WMoTe4 (Pm), sheet, 1 layer by PBE+D3(BJ) → cleavage energy 0.6 J/m²
monoclinic Mo2S3Te (P21/m), 2D sheet, 2 layers by PBE+D3(BJ) → cleavage energy 0.5 J/m²
rhombohedral YBiI6 (R3), 2D sheet, 1 layer by PBE+D3(BJ) → cleavage energy 0.2 J/m²
1T-PtSe2, 2D sheet, 2 layers by LDA → cleavage energy 0.4 J/m²
WV2MoO10 (P-4), sheet, 1 layer by SevenNet-l3i5+D3(BJ) (machine-learned potential) → cleavage energy 0.7 J/m²
rhombohedral Na2H6SnO6 (R-3), 2D sheet, 2 layers by LDA (remark: doubtful: it includes the strain energy of another functional's geometry) → cleavage energy 0.5 J/m²
monoclinic W2Se3S (Cm), 2D sheet, 1 layer by PBE+D3(BJ) → cleavage energy 0.6 J/m²
monoclinic WMoSe2Te2 (Pm), 2D sheet, 1 layer by PET-OMat-S+D3(BJ) (machine-learned potential) → cleavage energy 0.5 J/m²
rhombohedral InGaSe2 (R3m), 2D sheet, 2 layers by PET-MAD-S 1.6+D3(BJ) (machine-learned potential) → cleavage energy 0.3 J/m²
orthorhombic PbO (Pmn21), 2D sheet, 3 layers by MACE-MPA-0+D3(BJ) (machine-learned potential) (remark: doubtful) → cleavage energy 0.5 J/m²
orthorhombic WMoSe4 (Pmma), 2D sheet, 1 layer by MACE-MPA-0+D3(BJ) (machine-learned potential) → cleavage energy 0.5 J/m²
trigonal Cd2AsI (P3m1), 2D sheet, 1 layer by PET-OMAD-S+D3(BJ) (machine-learned potential) → cleavage energy 0.4 J/m²